Simulation summary

formula  space group  system  theory  result
Cu2In  Cmcm  -  DFT (LDA)  density of states within about 0.2 eV of the Fermi level 0.268 states/eV per atom
VNbWC3  I4mm  +0.5% uniaxial strain along [100]  DFT (PBEsol)  density of states within about 0.2 eV of the Fermi level 0.481 states/eV per atom; energy relative to the unstrained cell 0.345 meV/atom; uniaxial stress, positive in tension 2.273 GPa